Simulation summary

1. 33.5TiO₂-30.3ZrO₂-28.1HfO₂-8.1La₂O₃ glass (mol%): DFT-r2SCAN (remark: a learned potential made the glass) εs 26.112
2. 36.2La₂O₃-46.2HfO₂-17.7Al₂O₃ glass (mol%): r²SCAN+rVV10 (remark: a learned potential made the glass) density 6.65 g cm⁻³
3. Cu₆₆Ni₁₉P₁₅ glass: DFT-r2SCAN (remark: a learned potential made the glass) density 8.186 g cm⁻³, mean coordination number ⟨r⟩ 11.82, average bond length d_avg 2.522 Å, formation energy E_f -0.063 eV per atom
4. InGaZnO4 glass, antisite indium on the gallium site: DFT-HSE06 (remark: this method failed its lab check; a learned potential made the glass) site-to-site standard deviation of the ε(+1/0) transition level relative to the valence band maximum 0.23 eV
5. Ni₆₀Fe₁₃B₁₂Si₁₀Cr₅ glass: DFT-r2SCAN (remark: a learned potential made the glass) harmonic vibrational heat capacity per unit mass at 500 K 0.482 J/(g K), harmonic vibrational heat capacity per unit mass at 600 K 0.490 J/(g K)
6. C₆₀B₄₀ glass (density 2.356 g/cm³): r²SCAN+rVV10 (remark: a learned potential made the glass; this method failed its lab check; its conductivities tend to be low) thermal conductivity (Allen-Feldman, 600 K) 2.51 W/m·K
7. Si₁₅Ge₅Te₄₅Se₃₅ glass: r²SCAN+rVV10 (remark: a learned potential made the glass; the alloy has partly unmixed) harmonic vibrational heat capacity per unit mass at 500 K 0.262 J/(g K), harmonic vibrational heat capacity per unit mass at 600 K 0.264 J/(g K)
8. 41.7Al₂O₃-33.1HfO₂-15.7Sc₂O₃-9.4SiO₂ glass (mol%): r²SCAN with HSE06's shift (remark: a learned potential made the glass) calculated Eg (Tauc) 5.821 eV, refractive index (633 nm) 1.855
9. Na₂₂.₂₂Si₂₂.₂₂O₅₅.₅₆ glass, Ce-for-Si substitution, mean over sites: DFT-HSE06 (remark: this method failed its lab check; a learned potential made the glass; HSE06 spreads holes too much in silica; the carrier often lies away from the defect) (+/0) defect level above the top of the valence band 0.42 eV, (+/0) defect level below the bottom of the conduction band 4.79 eV
10. 31.8Al₂O₃-19.7P₂O₅-34.8SiO₂-13.6TiO₂ glass (mol%): DFT-r2SCAN (remark: a learned potential made the glass) εs 5.278
11. Si27.8Y11.4O37.1N23.7 glass: r²SCAN+rVV10 (remark: a learned potential made the glass) harmonic vibrational heat capacity per unit mass at 100 K 0.201 J/(g K), harmonic vibrational heat capacity per unit mass at 150 K 0.321 J/(g K), harmonic vibrational heat capacity per unit mass at 200 K 0.423 J/(g K), harmonic vibrational heat capacity per unit mass at 250 K 0.508 J/(g K), harmonic vibrational heat capacity per unit mass at 300 K 0.577 J/(g K), harmonic vibrational heat capacity per unit mass at 400 K 0.679 J/(g K)
12. amorphous Ti53Ta30Nb11Si6 oxide: r²SCAN+rVV10 (remark: a learned potential made the glass) mean Born charge of Nb 6.58 e, mean Born charge of O -2.55 e, mean Born charge of Si 4.12 e, mean Born charge of Ta 6.29 e, mean Born charge of Ti 5.14 e